First-principles data

| crystal | case | theory | remark | result |
|---|---|---|---|---|
| MgZnO$_2$:H (Pmc2₁, No. 26) with H substituting for 1.56% of the O (6.6×10²⁰ cm⁻³) | ordered alloy, periodic array of neutral dopants, site beside 2 Mg and 2 Zn, at the undoped r2SCAN lattice, site symmetry m, no spin-orbit coupling | r²SCAN | not checked against measurements; another form is close in energy, and other methods may prefer it | Fermi level above the conduction band edge (undoped host with as many electrons in jellium) 0.754 eV |
| crystalline BP (F-43m) containing 3.12 C_B impurities per hundred B sites (1.3×10²¹ cm⁻³) | periodically doped with neutral impurities, r2SCAN cell parameters from before doping, excluding SOC | TASK on r²SCAN geometries | not checked against measurements | Fermi level above the conduction band edge (undoped host with as many electrons in rigid bands) 0.318 eV; density of states at the Fermi level (undoped host with as many electrons in rigid bands) 6.4e+21 per eV per cm³ |
| crystalline GaP (F-43m) containing 6.25 S_P impurities per hundred P sites (1.5×10²¹ cm⁻³) | periodically doped with neutral impurities, r2SCAN cell parameters from before doping, excluding SOC | r²SCAN | not checked against measurements | Fermi level above the conduction band edge (undoped host with as many electrons in rigid bands) 0.309 eV; density of states at the Fermi level (undoped host with as many electrons in rigid bands) 9.7e+21 per eV per cm³ |
| InGaZnO4 (R3m) with Hf on 4% of the In sites (4.9×10²⁰ cm⁻³) | crystal with Ga and Zn in separate layers, periodic array of neutral dopants, at the undoped r2SCAN lattice, site symmetry 3m, no spin-orbit coupling | TASK on r²SCAN geometries | not checked against measurements; another form is close in energy, and other methods may prefer it | Fermi level above the conduction band edge 0.706 eV |
| Cl-doped CdTe (F-43m, 2.3×10²⁰ cm⁻³, 1.56% of Te sites substituted) | periodic dopant array, charge state q = 0, cell fixed to the undoped r2SCAN+rVV10 lattice, no SOC | TASK on r²SCAN geometries | not checked against measurements | Fermi level above the conduction band edge (undoped host with as many electrons in rigid bands) 0.662 eV; density of states at the Fermi level (undoped host with as many electrons in rigid bands) 7.6e+20 per eV per cm³ |
| 3C-SiC (F-43m) at a substitutional Se doping level of 7.6×10²⁰/cm³ (1.56% of C sites) | periodically doped with neutral impurities, r2SCAN cell parameters from before doping, excluding SOC | r²SCAN | not checked against measurements | Fermi level above the conduction band edge (undoped host with as many electrons in rigid bands) 0.643 eV; density of states at the Fermi level (undoped host with as many electrons in rigid bands) 4e+21 per eV per cm³ |
| Hf-doped GaN (P63mc, 6.25% of Ga sites substituted, 2.7×10²¹ cm⁻³) | periodically doped with neutral impurities, r2SCAN cell parameters from before doping, excluding SOC | r²SCAN | not checked against measurements | Fermi level above the conduction band edge (undoped host with as many electrons in rigid bands) 1.883 eV; density of states at the Fermi level (undoped host with as many electrons in rigid bands) 3.7e+21 per eV per cm³ |
| GaN (space group P63mc) with 1.39% Hf occupancy of the Ga sites (6.1×10²⁰ Hf atoms per cm³) | periodically doped with neutral impurities, r2SCAN cell parameters from before doping, excluding SOC | LAK on r²SCAN geometries | not checked against measurements | Fermi level above the conduction band edge 0.914 eV |
| I-doped ZnTe (F-43m, 2.8×10²⁰ cm⁻³, 1.56% of Te sites substituted) | periodic dopant array, charge state q = 0, cell fixed to the undoped r2SCAN+rVV10 lattice, no SOC | r²SCAN | not checked against measurements; the sampled k-points may miss some valleys | Fermi level above the conduction band edge 0.490 eV |
| F-substituted α-Ga$_2$O$_3$ (R-3c) ([F] = 1.3×10²¹ cm⁻³, 2.08% of O sites) | periodically doped with neutral impurities, r2SCAN cell parameters from before doping, excluding SOC | LAK on r²SCAN geometries | not checked against measurements | Fermi level above the conduction band edge (undoped host with as many electrons in rigid bands) 1.258 eV; density of states at the Fermi level (undoped host with as many electrons in rigid bands) 2e+21 per eV per cm³ |
| Si3Ge (P-4m2) with Bi on 1.56% of the Ge sites (1.9×10²⁰ cm⁻³) | ordered alloy, periodic array of neutral dopants, at the undoped r2SCAN lattice, no spin-orbit coupling | r²SCAN | not checked against measurements | Fermi level above the conduction band edge (undoped host with as many electrons in rigid bands) 0.226 eV; density of states at the Fermi level (undoped host with as many electrons in rigid bands) 2.1e+21 per eV per cm³ |
| heavily Br-doped In$_2$O$_3$ (Ia-3) with 2.08% substitution on the O sublattice (9.5×10²⁰ cm⁻³) | periodically doped with neutral impurities, r2SCAN cell parameters from before doping, excluding SOC | HSE06 on r²SCAN geometries | not checked against measurements | Fermi level above the conduction band edge (undoped host with as many electrons in rigid bands) 1.201 eV; density of states at the Fermi level (undoped host with as many electrons in rigid bands) 1.5e+21 per eV per cm³ |
| 2H-MoSe$_2$ (P63/mmc) with a substitutional Br_Se density of 6.7×10²⁰ cm⁻³ (2.08% of the Se sublattice) | non-SOC calculation, bulk layered phase, ordered array of charge-neutral dopants, undoped lattice constants from r2SCAN+rVV10 | r²SCAN on r²SCAN+rVV10 geometries | not checked against measurements | Fermi level above the conduction band edge (undoped host with as many electrons in rigid bands) 0.132 eV; density of states at the Fermi level (undoped host with as many electrons in rigid bands) 8.1e+21 per eV per cm³ |
| Ge-substituted cubic BN (F-43m) ([Ge] = 2.7×10²¹ cm⁻³, 3.12% of B sites) | periodically doped with neutral impurities, r2SCAN cell parameters from before doping, excluding SOC | LAK on r²SCAN geometries | not checked against measurements | Fermi level above the conduction band edge (undoped host with as many electrons in jellium) 0.725 eV |
| crystalline BP (F-43m) containing 3.12 S_P impurities per hundred P sites (1.3×10²¹ cm⁻³) | periodically doped with neutral impurities, r2SCAN cell parameters from before doping, excluding SOC | TASK on r²SCAN geometries | not checked against measurements | Fermi level above the conduction band edge (undoped host with as many electrons in rigid bands) 0.318 eV; density of states at the Fermi level (undoped host with as many electrons in rigid bands) 6.4e+21 per eV per cm³ |
| α-Ga2O3 (R-3c) with Sn on 3.12% of the Ga sites (1.3×10²¹ cm⁻³) | periodic array of neutral dopants, at the undoped r2SCAN lattice, no spin-orbit coupling | TASK on r²SCAN geometries | not checked against measurements | Fermi level above the conduction band edge 1.154 eV |
| MgZnO$_2$:Mo (Pmc2₁, No. 26) with Mo substituting for 3.12% of the Mg (6.6×10²⁰ cm⁻³) | ordered alloy, periodic array of neutral dopants, at the undoped r2SCAN lattice, site symmetry 1, no spin-orbit coupling | LAK on r²SCAN geometries | not checked against measurements; another form is close in energy, and other methods may prefer it | Fermi level above the conduction band edge 0.698 eV |
| F-doped MgZnO$_2$ (Pmc2₁), 3.12% F_O, 1.3×10²¹ cm⁻³ | ordered alloy, periodic array of neutral dopants, site beside 2 Mg and 2 Zn, at the undoped r2SCAN lattice, site symmetry m, no spin-orbit coupling | HSE06 on r²SCAN geometries | not checked against measurements; another form is close in energy, and other methods may prefer it | Fermi level above the conduction band edge (undoped host with as many electrons in rigid bands) 1.103 eV; density of states at the Fermi level (undoped host with as many electrons in rigid bands) 2.2e+21 per eV per cm³ |
| β-phase Ga$_2$O$_3$ (C2/m) doped on Ga sites to Ce/(Ce + Ga) = 1.67 at.% (6.3×10²⁰ Ce atoms/cm³) | ordered array of neutral impurities, 6 nearest-neighbor O, pure host's r2SCAN lattice, spin-orbit coupling neglected | LAK on r²SCAN geometries | not checked against measurements; dopant states pin the Fermi level, so the carrier count is an estimate | Fermi level above the conduction band edge 0.347 eV |
| GaN (P63mc) with Cl on 2.78% of the N sites (1.2×10²¹ cm⁻³) | periodic array of neutral dopants, at the undoped r2SCAN lattice, no spin-orbit coupling | r²SCAN | not checked against measurements | Fermi level above the conduction band edge (undoped host with as many electrons in rigid bands) 1.797 eV; density of states at the Fermi level (undoped host with as many electrons in rigid bands) 3.4e+21 per eV per cm³ |
| Sn-doped AlAs (F-43m, 6.8×10²⁰ cm⁻³, 3.12% of Al sites substituted) | periodically doped with neutral impurities, r2SCAN cell parameters from before doping, excluding SOC | TASK on r²SCAN geometries | not checked against measurements; dopant states pin the Fermi level, so the carrier count is an estimate | Fermi level above the conduction band edge (undoped host with as many electrons in rigid bands) 0.104 eV; density of states at the Fermi level (undoped host with as many electrons in rigid bands) 1.4e+21 per eV per cm³ |
| Si-doped AlP (F-43m, 7.6×10²⁰ cm⁻³, 3.12% of Al sites substituted) | periodically doped with neutral impurities, r2SCAN cell parameters from before doping, excluding SOC | r²SCAN | not checked against measurements | Fermi level above the conduction band edge (undoped host with as many electrons in rigid bands) 0.352 eV; density of states at the Fermi level (undoped host with as many electrons in rigid bands) 3.8e+21 per eV per cm³ |
| Si-doped BP (F-43m, 6.7×10²⁰ cm⁻³, 1.56% of B sites substituted) | periodically doped with neutral impurities, r2SCAN cell parameters from before doping, excluding SOC | HSE06 on r²SCAN geometries | not checked against measurements | Fermi level above the conduction band edge 0.197 eV |
| Y-substituted cubic SrTiO$_3$ (Pm-3m) ([Y] = 1.0×10²¹ cm⁻³, 6.25% of Sr sites) | periodically doped with neutral impurities, r2SCAN cell parameters from before doping, excluding SOC | r²SCAN | not checked against measurements; forms that distort the whole host were lower | Fermi level above the conduction band edge 0.154 eV |